| Formula | Case | Theory | Remark | Result |
|---|---|---|---|---|
| Ge(110) with a monolayer of H (one on each outermost Ge atom) | etch step (*Ge)(*GeH)GeF2 + HF(g) → (*GeH)GeF3 + *GeH (HF breaking the Ge-Ge back bond; once the site has reacted with 1 HF), supercell cross-section 1.36 nm² | r2SCAN+rVV10 | - | zero-point energy term ΔZPE in the reaction barrier from the adsorbed state -0.09 eV; zero-point vibrational energy (ZPVE) contribution to the transition state energy relative to isolated reactants -0.03 eV; ΔZPE for reactant adsorption 0.07 eV; ΔZPE of reaction, from isolated reactants to product 0.01 eV |
| β-Si₃N₄(0001) surface with 6.0 NH₂/nm² and 6.0 NH/nm² | reaction N-H* + B(OEt)3 → N-B(OEt)2* + EtOH (first ligand exchange), slab area 1.50 nm² per cell | r2SCAN+rVV10 | - | vibrational zero-point contribution to the energy barrier from the adsorbed state -0.11 eV; ZPE contribution to the barrier height measured from the separated reactants -0.12 eV; zero-point correction to the adsorption energy of the unreacted molecule -0.01 eV; ΔZPE (separated reactants → separated products) -0.02 eV |
| Co(0001) with 1.2 F per nm² on its terrace | etch step *Co + *F → CoF(g) (the Co is an adatom, and takes F from the terrace), 0.84 nm² cell | r2SCAN+rVV10 | - | zero-point correction to the activation barrier (from an intermediate) -0.03 eV |
| Si0.5Ge0.5(100)-(2×1), with one Cl on each dimer atom | etch step (*Si)GeCl3 + *Si-Cl → *Si-*Si + GeCl4(g), where the two that stay were already bonded before the step (GeCl4 leaving, with a neighbour's Cl; once the site has reacted with 2 HCl), at the Ge that starts bonded to Cl at 2.15, Cl at 2.16, Cl at 2.16 and Si at 2.45 Å, whose 2.45 Å bond breaks, 1.22 nm² cell | r2SCAN+rVV10 | includes the strain of a crowded layer; one random arrangement of the alloy; the saddle covers only part of the step | zero point correction to the reaction barrier -0.06 eV |
| clean Ta-terminated θ-TaN(0001) | etch step CH3F(g) → CH3 (on 3 Ta) + F (on 3 Ta) (CH3F breaking its C-F bond), 0.89 nm^2 surface supercell | r2SCAN+rVV10 | a structure isn't fully relaxed; the surface is metastable, as it has a lower form | difference in zero-point energy between the transition state and the adsorbed state (TS minus adsorbed) -0.09 eV |
| a-SiO₂ with 4.1 OH/nm² | etch step (*O)2Si(OH)2 + HF(g) + NH3(g) → (*O)2SiF(OH) + H2O(g) + NH3(g) (HF replacing OH, with NH3 as the proton's relay), 1.45 nm² cell, Si site starting with 1.60, 1.63, 1.64 and 1.64 Å bonds to O | r2SCAN+rVV10 | one patch of a glass that a learned potential made; one site of one small amorphous model; the surface is metastable, as it has a lower form | difference in zero-point energy between the transition state and the adsorbed state (TS minus adsorbed) 0.04 eV; ZPE correction to ETS (referenced to separated reactants) 0.21 eV; ΔZPE of reaction (separated reactants → separated products) 0.00 eV |
| GeO₂(110) (rutile, P4_2/mnm, clean surface) | etch step CH3F(g) → CH3 (on 1 O) + F (on 1 Ge) (CH3F breaking its C-F bond), supercell cross-section 1.07 nm² | r2SCAN+rVV10 | sensitive to the slab's thickness | zero-point energy term ΔZPE in the reaction barrier from the adsorbed state -0.08 eV; zero-point vibrational energy (ZPVE) contribution to the transition state energy relative to isolated reactants -0.02 eV; ΔZPE for reactant adsorption 0.06 eV; ΔZPE of reaction, from isolated reactants to product 0.07 eV |
| Cu(100) clean surface | reaction WCl5 → WCl4* + Cl* (dissociative adsorption), periodic surface cell, 1.01 nm² | r2SCAN+rVV10 | - | ZPE shift of the forward reaction barrier, from the adsorbed state -0.02 eV; zero-point vibrational energy (ZPVE) correction to the TS energy, relative to the separated reactants -0.01 eV; zero-point correction to E_ads before reaction 0.01 eV; ΔZPE of reaction (separated reactants → product) 0.00 eV |
| bare Al(111) | reaction Me* + H* → CH4 (ligand's removal by adsorbed hydrogen; following CH4 → Me* + H*), 1.10 nm² cell | r2SCAN+rVV10 | - | change in activation barrier due to zero-point energy -0.04 eV; zero-point energy correction to the reaction energy to the separated products 0.10 eV |
| a-Ta₂O₅ with 4.7 OH/nm² | reaction O-AlMe(OiPr)* + H2O → O-Al(OH)(OiPr)* + CH4 (co-reactant's ligand exchange; following O-H* + AlMe2(OiPr) → O-AlMe(OiPr)* + CH4; the grafted Al is bonded to one O and one OH of the surface), periodic surface cell, 1.27 nm² | r2SCAN+rVV10 | one patch of a glass that a learned potential made | ZPE shift of the forward reaction barrier, from the adsorbed state -0.11 eV; zero-point vibrational energy (ZPVE) correction to the TS energy, relative to the separated reactants -0.01 eV; zero-point correction to E_ads before reaction 0.10 eV; ΔZPE of reaction (separated reactants → separated products) 0.04 eV |
| LaF3(0001) | ligand transfer F* + CCl4 → Cl* + CFCl3, which hands Cl to a top La atom (originally bonded to 9 F), 1.33 nm² cell | r2SCAN+rVV10 | other bonds change too | difference in zero-point energy between the transition state and the adsorbed state (TS minus adsorbed) -0.02 eV; ZPE correction to ETS (referenced to separated reactants) 0.00 eV; ΔZPE of reaction (separated reactants → separated products) 0.03 eV |
| amorphous-phase Al₂O₃ with a clean, unfunctionalized surface | etch step *AlCl + HCl(g) → *AlCl-Cl + H (on 1 Cl) (HCl splitting its H-Cl bond; once the site has reacted with 1 HCl), initial Al coordination: O at 1.71, O at 1.79, O at 1.82, Cl at 2.11 Å, lateral cell area 1.11 nm² | r2SCAN+rVV10 | one patch of a glass that a learned potential made | zero-point energy term ΔZPE in the reaction barrier from the adsorbed state -0.05 eV; zero-point vibrational energy (ZPVE) contribution to the transition state energy relative to isolated reactants 0.01 eV; ΔZPE for reactant adsorption 0.06 eV |
| bare (10-10) surface of wurtzite ZnO | etch step SF4(g) → F (on 2 Zn) + SF3 (on 1 O) (SF4 breaking its S-F bond), supercell cross-section 1.34 nm² | r2SCAN+rVV10 | the path starts from an adduct; the saddle covers only a later part of the step | zero-point energy term ΔZPE in the reaction barrier from the adsorbed state 0.00 eV |
| clean InP(110) surface | reaction Ga(C2H5)3(g) → Ga(C2H5)2* + C2H5* (dissociative adsorption; Ga(C2H5)2 goes to the P atom and C2H5 to the In atom) at two bonded surface atoms (bare In and bare P), slab area 1.47 nm² per cell | r2SCAN+rVV10 | - | vibrational zero-point contribution to the energy barrier from the adsorbed state 0.01 eV; ZPE contribution to the barrier height measured from the separated reactants 0.01 eV; zero-point correction to the adsorption energy of the unreacted molecule 0.00 eV; ΔZPE of reaction from the separated reactants to the product 0.01 eV |
| mono-H diamond(100)-(2×1), one H per dimer atom | etch step (*C)2(*CH)CH + H(g) → (*C)2CH2 + *CH• (H• breaking the C-C dimer bond), 1.01 nm^2 surface supercell | r2SCAN+rVV10 | - | difference in zero-point energy between the transition state and the adsorbed state (TS minus adsorbed) 0.03 eV; ZPE correction to ETS (referenced to separated reactants) 0.03 eV; ΔZPE of adsorption before reaction 0.01 eV; ΔZPE of reaction (separated reactants → product) 0.26 eV |
| BaF₂ (111) surface | ligand transfer F* + Hacac → acac* + HF, which hands acac to a top Ba atom (originally bonded to 7 F), 1.48 nm^2 surface supercell | r2SCAN+rVV10 | - | difference in zero-point energy between the transition state and the adsorbed state (TS minus adsorbed) -0.06 eV; ZPE correction to ETS (referenced to separated reactants) -0.01 eV; ΔZPE of adsorption before reaction 0.05 eV; ΔZPE of reaction (separated reactants → separated products) -0.06 eV |